{"compound": "sapphire (Al2O3)", "system": "substitutional Y on the Al site, charge +1, spin 1/2, about C1 symmetry, nucleus: O with 4 Al at 1.87 to 2.01 Å, 2.49 Å from the atom with the most spin", "method": "r²SCAN on HSE06 geometries", "net spin on the atom (in its Voronoi cell) [electrons]": 0.108}
{"compound": "hafnon (HfSiO4)", "system": "vacant O site, charge -1, spin 1/2, about Cs symmetry, nucleus: Hf with 7 O at 2.11 to 2.26 Å, 3.36 Å from the atom with the most spin", "method": "PBEsol on HSE06 geometries", "remark": "this charge is never the stable one", "net spin on the atom (in its Voronoi cell) [electrons]": 0.216}
{"compound": "zincblende GaP", "space_group": "F-43m", "system": "vacant P site, charge 0, spin 1/2, about Cs symmetry, nucleus: Ga with 3 P at 2.35 to 2.41 Å, with the most spin, mean of 2 alike", "method": "PBEsol on HSE06 geometries", "remark": "this charge is never the stable one", "net spin on the atom (in its Voronoi cell) [electrons]": 0.143}
{"compound": "c-Si", "system": "Ta on a lattice site, charge -1, spin 1, about Td symmetry, nucleus: Si with 4 Si at 2.36 Å, 8.05 Å from the atom with the most spin, mean of 24 alike", "method": "PBEsol on HSE06 geometries", "net spin on the atom (in its Voronoi cell) [electrons]": 0.003}
{"compound": "3C-SiC", "space_group": "F-43m", "system": "substitutional B on the C site, 3C polytype, charge +1, spin 1, about C3v symmetry, nucleus: C with 4 Si at 1.86 to 1.89 Å, 3.17 Å from the atom with the most spin, mean of 3 alike", "method": "r²SCAN on HSE06 geometries", "remark": "the ground state is unsure", "net spin on the atom (in its Voronoi cell) [electrons]": 0.029}
{"compound": "hexagonal GaN", "system": "substitutional Cu on the Ga site, charge -1, spin 1/2, about Cs symmetry, nucleus: Cu with 4 N at 1.96 to 2.05 Å, part of the defect and with the most spin", "method": "r²SCAN on HSE06 geometries", "net spin on the atom (in its Voronoi cell) [electrons]": 0.612}
{"compound": "m-HfO2", "system": "Co in an interstitial position, charge +3, spin 1, about Ci symmetry, nucleus: Hf with 7 O at 2.01 to 2.30 Å, 4.72 Å from the atom with the most spin, mean of 2 alike", "method": "DFT-HSE06", "net spin on the atom (in its Voronoi cell) [electrons]": 0.002, "net d spin on the atom (in its PAW sphere) [electrons]": 0.002}
{"compound": "α-quartz SiO2", "space_group": "P3221", "system": "interstitial Pt, charge +1, spin 1/2, about C2 symmetry, nucleus: Si with 4 O at 1.60 to 1.64 Å, 3.28 Å from the atom with the most spin, mean of 2 alike", "method": "PBEsol on HSE06 geometries", "net spin on the atom (in its Voronoi cell) [electrons]": 0.000}
{"compound": "beta-Si3N4", "space_group": "P6_3/m", "system": "substitutional Al on the Si site, charge 0, spin 1/2, about Cs symmetry, nucleus: Si with 4 N at 1.73 to 1.74 Å, 3.36 Å from the atom with the most spin, mean of 4 alike", "method": "PBEsol on HSE06 geometries", "net spin on the atom (in its Voronoi cell) [electrons]": 0.001}
{"compound": "β-Ga2O3", "system": "substitutional Fe on the Ga site, charge +1, spin 2, on the Ga site with 6 O at a mean 2.00 Å, about C1 symmetry, nucleus: Fe with 6 O at 1.84 to 2.16 Å, part of the defect and with the most spin", "method": "r²SCAN on HSE06 geometries", "remark": "the ground state is unsure", "net spin on the atom (in its Voronoi cell) [electrons]": 3.445}
{"compound": "A-type La2O3", "system": "O self-interstitial, charge +1, spin 1/2, about Ci symmetry, nucleus: La with 7 O at 2.37 to 2.75 Å, 4.11 Å from the atom with the most spin, mean of 2 alike", "method": "r²SCAN on HSE06 geometries", "remark": "this charge is never the stable one", "net spin on the atom (in its Voronoi cell) [electrons]": 0.000}
{"compound": "bixbyite In2O3", "space_group": "Ia-3", "system": "N on O's site next to Si on In's site, charge +3, spin 1/2, on the In site with 6 O at a mean 2.19 Å, about C1 symmetry, nucleus: In with 5 O at 2.09 to 2.31 Å, 3.56 Å from the atom with the most spin", "method": "r²SCAN on HSE06 geometries", "net spin on the atom (in its Voronoi cell) [electrons]": -0.001}
{"compound": "indium gallium zinc oxide InGaZnO4", "space_group": "P2/m", "system": "Hf–vacancy defect pair (Hf_In–Va_In), Ga and Zn ordered in rows, charge -1, spin 1/2, on the In site with 6 O at a mean 2.19 Å and the In site with 6 O at a mean 2.19 Å, about C1 symmetry, nucleus: In with 6 O at 2.14 to 2.22 Å, 5.07 Å from the atom with the most spin", "method": "DD-PBE0 on HSE06 geometries", "net spin on the atom (in its Voronoi cell) [electrons]": 0.000}
{"compound": "cubic Y2O3", "space_group": "Ia-3", "system": "vacant O site, charge +1, spin 1/2, about C1 symmetry, nucleus: Y with 5 O at 2.18 to 2.30 Å, 4.25 Å from the atom with the most spin", "method": "r²SCAN on HSE06 geometries", "net spin on the atom (in its Voronoi cell) [electrons]": 0.200}
{"compound": "anatase TiO2", "space_group": "I41/amd", "system": "Cu on Ti's site, charge +1, spin 2, about Cs symmetry, nucleus: Cu with 6 O at 1.94 to 2.04 Å, part of the defect and with the most spin", "method": "DFT-HSE06", "remark": "a lower, rearranged state exists", "net spin on the atom (in its Voronoi cell) [electrons]": 1.089, "net s spin on the atom (in its PAW sphere) [electrons]": -0.010, "net p spin on the atom (in its PAW sphere) [electrons]": -0.015, "net d spin on the atom (in its PAW sphere) [electrons]": 1.117}
{"compound": "zincblende Si0.5Ge0.5", "system": "vacancy–vacancy defect pair (Va_Ge–Va_Si), an ordered alloy, charge -2, spin 1, about Cs symmetry, nucleus: Ge with 3 Si at 2.41 to 2.42 Å, with the most spin, mean of 2 alike", "method": "DD-PBE0 on HSE06 geometries", "net spin on the atom (in its Voronoi cell) [electrons]": 0.267}